Crystal & System & Functional & Remark & Total binding energy of the two co-adsorbed molecules before reaction (negative if bound) [eV] & Reaction energy ΔE = E(separated products) − E(separated reactants) [eV] & Energy of reaction from the isolated reactants to the adsorbed products, without desorption [eV] & Product desorption energy [eV] \\
\hline
silanol-terminated alpha-cristobalite SiO$_2$ (101) surface, 4.9 OH nm⁻², all single silanols & etch step (*CH2)2(*O)SiF + HF(g) + HF(g) → (*CH2)(*O)SiF2 + *CH3 + HF(g) (HF breaking the Si-C back bond, with a second HF as the proton's relay; CH2 in place of two of the site's O neighbours), 1.63 nm² cell & RPBE//r2SCAN+rVV10 & not checked against measurements & -0.65 & -0.26 & -0.41 & 0.15 \\